Computed values

With SCAN+rVV10, we obtain for the (1 0 0) tetragonal AgCuZn₂ surface (space group I4̄m2) (thickness t = 9.3 Å) (remark: doubtful: it includes the strain energy of another functional's geometry) a surface energy of 1.48 J/m².
Calculations on the (100) surface of MgMnBi2S4Br2 (space group C2/m) (12.5 Å film) with r2SCAN meta-GGA (remark: not the ground state) yield a surface energy of 0.40 J/m².
With HSE06 hybrid DFT, we obtain for the (100) surface of TiAg4 (space group I4/m) (9.6 Å film) (remark: doubtful: it includes the strain energy of another functional's geometry) a surface energy of 1.54 J/m².
With DFT (PBEsol), we obtain for the (10-10) surface of PrCd2 (space group P6/mmm) (8.8 Å film) a surface energy of 1.21 J/m².
With r2SCAN meta-GGA, we obtain for the (1 1 0) orthorhombic InPd₃Sn₂ surface (space group Cmcm) (thickness t = 12.2 Å) a surface energy of 1.06 J/m².
With PBEsol+D3, we obtain for the (1 0 0) tetragonal Al₂BGaN₄ surface (space group I4̄) (thickness t = 10.6 Å) (remark: doubtful: it includes the strain energy of another functional's geometry) a surface energy of 5.17 J/m².
Calculations on the (0 0 1) monoclinic CeRuSn surface (space group C2/m) (thickness t = 14.4 Å) with HSE06 hybrid DFT (remark: doubtful: it includes the strain energy of another functional's geometry) yield a surface energy of 1.16 J/m².
With MS1, we obtain for the (001) surface of MoNi2 (space group Cmcm) (10.4 Å film) (remark: doubtful: it includes the strain energy of another functional's geometry) a surface energy of 2.48 J/m².
With optB88-vdW, we obtain for the (0 0 1) cubic SnTa surface (space group P2₁3) (thickness t = 10.8 Å) a surface energy of 1.20 J/m².
With HSE06 hybrid DFT, we obtain for the (0 1 0) orthorhombic InSb₂Zr surface (space group Amm2) (thickness t = 4.0 Å) (remark: doubtful: it includes the strain energy of another functional's geometry) a surface energy of 0.81 J/m².
With optPBE-vdW, we obtain for the (112̄0) rhombohedral CuPt₃ surface (space group R3̄m) (thickness t = 8.2 Å) (remark: doubtful: it includes the strain energy of another functional's geometry) a surface energy of 2.06 J/m².
With DFT (PBEsol), we obtain for the (1 0 0) orthorhombic BCrW surface (space group Immm) (thickness t = 7.6 Å) a surface energy of 4.30 J/m².
With HSE06 hybrid DFT, we obtain for the (101) surface of Y2ScCu3 (space group P4/mmm) (6.4 Å film) (remark: doubtful: it includes the strain energy of another functional's geometry) a surface energy of 1.41 J/m².
With vdW-DF3-opt2, we obtain for the (100) surface of Ga3Al2N2P3 (space group I-4m2) (5.4 Å film) (remark: doubtful: it includes the strain energy of another functional's geometry) a surface energy of 1.15 J/m².
With HISS, we obtain for the (1 1 0) tetragonal AgInY₄ surface (space group P4/mmm) (thickness t = 5.0 Å) (remark: doubtful: it includes the strain energy of another functional's geometry) a surface energy of 0.94 J/m².
With HSE06 hybrid DFT, we obtain for the (11-20) surface of RbCaCl3 (space group R3c) (7.5 Å film) a surface energy of 0.22 J/m².